First-principles data

- D8m pentavanadium trisilicide, DFT-r2SCAN optimised crystal structure: GGA-PBEsol v<sub>F</sub> (Fermi-surface average) 1.99 ×10⁵ m/s
- a-SiO<sub>2</sub> (4.1 OH/nm²), MoF6 adsorbed on a full inhibitor layer of trimethoxy(propyl)silane (bound by Si(nPr)(OMe)3 + H* → SiC5H13O2* + CH4O; 2.8 per nm²), 1.45 nm² periodic slab, gas held at 10 Pa: transition-state theory on rev-vdW-DF2//r2SCAN+rVV10 (remark: not checked against measurements; one patch of a glass that a learned potential made; the slab has a lower form; with estimated vibrations) base-10 logarithm of the equilibrium fractional coverage of the intact adsorbate at 400 °C, without reactions -10.7
- 4H-SiC [P63mc], P on Si's site next to interstitial H, on the hexagonal site of Si, net spin 0 μB at charge +2 and 1 μB at charge +1, in a metastable form at charge +2: HSE (remark: one charge is never the lowest (negative U); the pair isn't bound at some charges) (2+/+) level relative to the valence band maximum 1.67 eV, (2+/+) level's depth below the conduction band minimum 1.47 eV
- free-standing HfO<sub>2</sub> slab (parent phase: polar orthorhombic Pca21, orientation: (111), cation layers: 2), without surface passivation, polar axis along [001]: r2SCAN+rVV10 (remark: not checked against measurements) cation layer 1–2 spacing (numbering from the +P face) 2.925 Å
- B + Br system (two neutral atoms in free space), lowest-energy state found, ratio of the interatomic potential to the unscreened nuclear repulsion: scalar-relativistic r2SCAN (remark: not checked against measurements) Coulomb screening function at an internuclear distance of 0.9 Å 0.0207, Coulomb screening function at an internuclear distance of 1 Å 0.0140, Coulomb screening function at an internuclear distance of 1.1 Å 0.00881, Coulomb screening function at an internuclear distance of 1.2 Å 0.00495, Coulomb screening function at an internuclear distance of 1.3 Å 0.00215, Coulomb screening function at an internuclear distance of 1.4 Å 0.000156
- bare ruthenium(0001), reaction CCTBA → Co2(CO)5(C6H10)* + CO* (CCTBA = dicobalt hexacarbonyl tert-butylacetylene), 1.01 nm² periodic slab, gas held at 10 Pa: transition-state theory on r2SCAN+rVV10 (remark: this method missed its lab check on sticking probabilities; a lower path may exist; other bonds change too; the adsorbed molecule has a nearly broken bond; the product can fall back, so it assumes a further step that takes 1 s; with estimated vibrations) log10 of the net rate per site in s⁻¹ at 150 °C, ignoring competing reactions 4.1, log10 of the net rate per site in s⁻¹ at 250 °C, ignoring competing reactions 3.8, log10 of the net rate per site in s⁻¹ at 350 °C, ignoring competing reactions 3.4, log10 of the net rate per site in s⁻¹ at 450 °C, ignoring competing reactions 3.1
- β-silicon nitride, point defect O<sub>N</sub>, substitutional on Wyckoff letter c (multiplicity 2), silicon coordination number 3, mean neighbour distance 1.73 Å: HSE (remark: this method missed its lab check) maximum stable charge state 1 e, lowest stable net charge -1 e
- layered hexagonal (held flat) GaN with Sc on 25% of the cation sites, clamped to the wurtzite phase's (0001) plane at +2% biaxial strain, one quasi-random Ga36Sc12N48 cell: GGA-PBEsol (remark: not checked against measurements) energy relative to the wurtzite film 262.9 meV per formula unit